Calculated properties

B2ErIr3 (P6/mmm) was studied in r²SCAN (remark: 4f levels left out), where its calculated band gap equals 0.00 eV. Within r²SCAN, Al16Ru7Zr6 (Fm-3m) is found to have a density of 6.03 g/cm³, an energy above competing phases of 23 meV/atom, a cohesive energy of 5.38 eV/atom and a states at Fermi level of 0.53 per eV per atom. Within HSE, Ca4FeO6 (R-3c) is found to have a calculated least direct gap of 2.83 eV. K2CrO4 (Pnma) was studied in HSE, where its calculated least direct gap equals 4.50 eV. orthorhombic barium metaplumbate was studied in r²SCAN+rVV10, where its formation energy equals -1.98 eV per atom. Within r²SCAN+rVV10, emplectite (BiCuS2) is found to have a magnetic moment of 0.00 μB per atom. Bi3LuO6 (Ia-3) was studied in HSE, where its calculated band gap equals 3.52 eV. L21 Ru2SiV was studied in r²SCAN, where its density equals 9.11 g/cm³, its energy above competing phases equals -76 meV/atom, its cohesive energy equals 6.13 eV/atom and its states at Fermi level equals 0.51 per eV per atom. The S interstitial in C2NZr3 (P-3m1) was studied in r²SCAN, where its volume that one added S atom takes up equals 21.5 Å³ and its change of the cell's net moment with one S atom added equals 0.00 μB. Within r²SCAN, Ga5Ta2Zn (P-4m2) is found to have a formation energy of -0.22 eV per atom. Within r²SCAN, GaNTa3 (Cmcm) is found to have a density of 14.59 g/cm³, an energy above competing phases of 48 meV/atom, a cohesive energy of 7.02 eV/atom and a states at Fermi level of 0.38 per eV per atom. B3MnV (131) (Cmcm) was studied in r²SCAN, where its surface energy equals 2.44 J/m².